Au atom inserted into amorphous Al₂O₃, charge state 0, averaged over the lowest-energy site in each cell
functional: r²SCAN
remark: this method missed its lab check; a learned potential made the glass
d_NN of Au: 2.44 Å

Ag at the Mo(110)/TaN(0001) coincidence interface with N-terminated WC-type TaN, 1.05 nm² of interface per solute atom, surface cell ratio 15:14, relative rotation 0.4°, residual TaN strain 1.4% / -0.7%
functional: GGA-PBEsol
remark: the same calculation in r2SCAN missed its lab check; an idealized interface, with no sites tried inside the TaN; the fracture surfaces are metastable
change in Griffith work of interfacial separation per solute atom (Rice-Wang, negative if embrittling), solute on the molybdenum fracture surface: -1.76 eV

ZrC [Fm-3m, no. 225], migration of the rhenium interstitial
functional: r²SCAN
remark: not checked against measurements
3D migration barrier: 0.56 eV
transition-state solution energy of Re, highest saddle, vs. elemental bulk Re: 9.19 eV

anatase TiO₂ [I4₁/amd, no. 141], aluminum-for-titanium substitution (AlTi), total magnetic moment 1 μB for q = 0 and 0 μB for q = -1
functional: DD-r2SCAN + one-dimensional multiphonon theory with HSE06 coupling
remark: the same atoms are lower as another defect; the host also self-traps holes; from an extrapolated curve; near or past the s-wave limit, so it only shows fast capture; such values missed their lab check badly, and real capture can be far faster
hole capture cross-section σ_p at 300 K via direct multiphonon emission, defect charge q = -1 before capture: 6.4e-14 cm²

Cu(100) without adsorbates, recoil ejection of Cu from the surface, kick 50° from the outward normal at a random open azimuth to the outermost Cu atom with 8 Cu-Cu bonds to the surface, 1.01 nm² cell at 0 K, single trajectory after a 8.799 eV recoil
functional: r2SCAN molecular dynamics
remark: may be off, as the trajectory didn't conserve energy well
kinetic energy of Cu along the surface normal at t = 128.06 fs: 0.83 eV
kinetic energy of Cu along the surface normal at t = 164.03 fs: 0.51 eV

W(110)/m-HfO₂(010)/W(110) MIM structure with 5.6 added oxygen atoms per nm², W atom (bonded to 1 H at 1.90 Å, 1 O at 2.30 Å and 7 W at 2.63 to 3.12 Å; bonded to the added H; in the electrode's outer plane) at interstitial H (1.3 Å outside the electrode's outer plane) in a stack
functional: r2SCAN ΔSCF
remark: atoms' shifts narrowly missed their lab check; one small model of the interface
W 4f7/2 BE (vs. E_F, calibrated to one measured line): 31.12 eV
W 4f CLS vs. the average BE in the defect-free electrode interior: 0.03 eV

single CuInP₂S₆-type layer of CuSbP₂Se₆, antipolar form with alternate rows of cells pointing opposite ways, on the polar phase's lattice
functional: GGA-PBEsol
remark: not checked against measurements
total energy minus that of the polar form: -102.30 meV per 10-atom cell

amorphous In-Ga oxide (In:Ga = 1:1), O atom (bonded to 1 In and 2 Ga; 3.51 Å from the defect) at an O vacancy holding one H (charge +1; as H on metal; the missing O was bonded to 3 In and 1 Ga; nearest metals In at 2.5 Å, In at 2.5 Å, In at 2.7 Å, Ga at 2.7 Å and In at 3.0 Å)
functional: r²SCAN
remark: such values missed their lab check; a learned potential made the glass; includes a lasting rearrangement of the glass
¹⁷O C_Q: 5.70 MHz
electric-field-gradient (EFG) asymmetry η: 0.32

O vacancy near the interface of SiO₂ on the polar faces of 4H-SiC, 3.5 Å into the amorphous SiO2 from interface 1, the Si face, (0001), of 4H-SiC against SiO2, total charge 0, reaction: Si-Si + NH3 → Si-NH2 + H-Si
functional: HSE
remark: one path at one site in one model; the bonds that change differ from those named; not checked against measurements
ΔE = E_final − E_initial: -0.37 eV

B-Ta₂O₅ [C2/c, no. 15], cobalt-for-tantalum substitution (CoTa)
functional: HSE
remark: this method missed its lab check on levels
PL FWHM (300 K, hole capture, initial charge -3): 0.67 eV

(2×2) phase of fcc-site O on Pt(111) at 1/4 ML coverage, C atom (in C5H4N; bonded to H, N and C) of reacted pyridine (split into C5H4N (on O and Pt) and H (on Pt)), 0.94 nm⁻² coverage
functional: RPBE ΔSCF on r2SCAN+rVV10 geometries
remark: not checked against measurements; other products may be lower
core-level C 1s binding-energy shift (relative to C bonded to H, N and C in gaseous pyridine, after adding the adsorbate-free surface's work function): -1.04 eV

Ga₂O₃ (amorphous), Ga atom (neighbours O at 1.84, 1.88, 1.92 and 1.99 Å; nearest metal Ga at 2.72 Å; 1.82 Å from the defect) at an O vacancy with one H 2.5 Å away (charge 0; as H on metal; the missing O was bonded to 3 Ga; the metals nearest to the vacant site are Ga at 1.8 Å, Ga at 1.8 Å, Ga at 2.5 Å, Ga at 3.1 Å and Ga at 3.4 Å)
functional: HSE06 on r2SCAN geometries
remark: not checked against measurements; a learned potential made the glass; this method's Ga and In couplings were 30 to 70% too small in two measured radicals; the isotropic part lacks core polarization; this form is never the stable one in HSE06
Fermi contact term of the ⁶⁹Ga nucleus: 332 MHz
⁶⁹Ga principal HFCC (smallest in magnitude): 308 MHz
⁶⁹Ga hyperfine coupling A_yy (intermediate-magnitude principal value): 311 MHz
⁶⁹Ga hyperfine coupling A_zz (largest-magnitude principal value): 376 MHz

aqueous scission of the Si-Si bond in Si(OH)₂-Si by OH⁻ together with N(CH₃)₄⁺ on the edge of a 10-atom silicon cage terminated with H, a cluster model of Si (100), 3 additional explicit water molecules, 1 M preassociated etchant, associative pathway
functional: ωB97M-V/SMD//B3LYP-D4
remark: this method missed its lab check
Gibbs free energy barrier at 25 °C (largest rise from the reactants or any preceding minimum): 56.3 kJ/mol
per-bond log10 TST rate (rate in s⁻¹) for 1 M preassociated etchant at T = 25 °C: 2.9

W diffusion along the Σ7 (0001) twist grain boundary in hcp Ru
functional: RPBE
remark: the same calculation in r2SCAN missed its lab check
energy difference between substitutional W and the most stable state of W there: 0.00 eV
energy of substitutional W paired with an Ru-site vacancy, relative to the lowest-energy W state there: 1.69 eV

clean GaN(10-10) surface, C atom (in C8H13Pt; bonded to H, 2 C and Pt; one of 2 alike) of reacted Pt(MeCp)Me3 (split into C8H13Pt (on Ga and N) and CH3 (on Ga)), 1.01 nm⁻² coverage
functional: r2SCAN+rVV10
remark: other products may be lower
r(C-H): 1.08 Å
C-C bond length (min): 1.39 Å
upper end of the C–C bond-length range: 1.53 Å
r(C-Pt): 2.27 Å
height above the topmost non-hydrogen atom of the adsorbate-free surface: 2.3 Å

5-atom niobium cluster supported on bare β-Mo₂N(001), lowest-energy 2D structure, lying flat
functional: GGA-PBEsol
minimum Nb–Nb distance within the cluster: 2.52 Å
closest contact with a surface N atom: 2.00 Å
total Bader charge of the cluster: 1.43 e
Hirshfeld-partitioned net spin moment on the supported cluster: 0.0 μ_B
E_adh (vs. isolated cluster at its as-adsorbed geometry, positive if bound): 19.19 eV

cubic BN (F-43m) with a 6.25% Si fraction on the B sublattice (5.3×10²¹ cm⁻³), non-SOC calculation, ordered array of neutral impurities, host at its undoped r2SCAN lattice constants
functional: TASK on r2SCAN geometries
remark: not checked against measurements
Fermi level relative to the conduction band minimum in the rigid-band model of the undoped host with the same number of electrons: 1.193 eV
g(E_F) of the undoped host in the rigid-band model at equal electron concentration: 7.5e+21 per eV per cm³

zinc-blende GaP [F-43m], Si on Ga's site next to a vacancy of P, charge +1, spin 1/2, about Cs symmetry, nucleus: Ga with 3 P at 2.38 to 2.44 Å, 3.65 Å from the atom with the most spin, mean of 2 alike
functional: PBEsol on HSE06 geometries
remark: this charge is never the stable one
∫(ρ↑ − ρ↓) dV over the atom's Voronoi cell: 0.081 electrons

A-La₂O₃, yttrium-for-lanthanum substitution adjacent to an interstitial hydrogen atom (Y_La–Hᵢ), charge -1, Cs symmetry, local vibrational mode: the 3rd highest of 4
functional: HSE06 at r2SCAN's lattice
ω_harm (70-site cell, 1 k-point): 783 cm^-1

reaction RhCp(CO)2* → Rh(cyclo[CCHCHCHCH])(CO)2* + H* on Rh(111) precovered with 7.6 CO per nm², in-plane cell area 1.57 nm²
functional: harmonic transition-state theory on optB88-vdW//rev-vdW-DF2
remark: the same calculation in rev-vdW-DF2 missed its lab check on clean surfaces' barriers; may be too fast, as any rise to the separated fragments isn't counted
lg(k_fwd/s⁻¹) at 200 °C: 0.1
lg(k_fwd/s⁻¹) at 300 °C: 2.3
lg(k_fwd/s⁻¹) at 400 °C: 3.8
log10 of the reactive sticking coefficient at 300 °C, neglecting site blocking by the layer: 0.0

monoclinic HfO₂(010) sandwiched between TiN(001) electrodes, O vacancy (4.4 Å into the monoclinic HfO2(010) from the electrode's outer plane; nearest its centre are Hf at 2.0 Å, Hf at 2.0 Å and Hf at 2.1 Å) in a stack
functional: PBEsol on r2SCAN geometries
remark: atoms' shifts narrowly missed their lab check; one small model of the interface; the stack has a lower, rebuilt form
defect-induced ΔE_B(Hf 4f) (initial state, one atom 2.0 Å from the defect center, lower of 2 distinct values there): -0.16 eV
defect-induced chemical shift of the hafnium 4f binding energy (initial state, one atom, higher-valued of 2 environments at 2.0 Å from the defect centre): -0.03 eV
initial-state Hf 4f BE with the defect minus that without it, for one atom 2.1 Å from the defect center: -0.25 eV
initial-state O 1s BE with the defect minus that without it, for one atom 2.4 Å from the defect center: 0.39 eV
initial-state Hf 4f BE with the defect minus that without it, for one atom 2.5 Å from the defect center: -0.30 eV
initial-state O 1s BE with the defect minus that without it, for one atom 2.5 Å from the defect center: 0.08 eV

protonolysis reaction SiHCl₃(g) + (CH₃)₃CNH₂(g) → SiHCl₂NHC(CH₃)₃(g) + HCl(g)
functional: transition-state theory with Eckart tunneling on PBE0-D3(BJ)//ωB97X-D3(BJ)
remark: the same calculation in ωB97M-V missed its lab check on rates
log₁₀[k_∞(100 °C)/(cm³ molec⁻¹ s⁻¹)]: -18.8
log₁₀[k_∞(200 °C)/(cm³ molec⁻¹ s⁻¹)]: -18.1
log₁₀[k_∞(300 °C)/(cm³ molec⁻¹ s⁻¹)]: -17.7
log₁₀[k_∞(400 °C)/(cm³ molec⁻¹ s⁻¹)]: -17.4

monoclinic HfO2 [P21/c], Ti on Hf's site next to Zr on Hf's site, charge -2, spin 1, about C1 symmetry, nucleus: O with 3 Hf at 2.10 to 2.19 Å and 1 Ti at 2.25 Å, 2.25 Å from the atom with the most spin
functional: PBEsol on HSE06 geometries
remark: the sign means little, as η is near 1
oxygen-17 quadrupole coupling constant (QCC): -0.53 MHz

initially bare W(110), then modified (added O: 1.2 per nm²), recoil ejection of WO from the surface, kick along the outward normal to the group WO as a whole with ligands that it shared with its neighbours, which has 10 W-W and 2 O-W bonds to the surface and whose W lies 1.16 Å below the highest atom, 0.85 nm² cell at 0 K, one trajectory after a recoil of 11.56 eV, the departing fragment being the kicked atoms with any ligands that hung on them, less any that have broken away
functional: r2SCAN molecular dynamics
kinetic energy of the departing fragment along the surface normal at t = 16.13 fs: 9.88 eV
kinetic energy of the departing fragment along the surface normal at t = 33.46 fs: 7.62 eV
kinetic energy of the departing fragment along the surface normal at t = 54.46 fs: 5.41 eV
kinetic energy of the departing fragment along the surface normal at t = 78.46 fs: 3.96 eV
kinetic energy of the departing fragment along the surface normal at t = 105.46 fs: 2.82 eV
kinetic energy of the departing fragment along the surface normal at t = 138.46 fs: 1.31 eV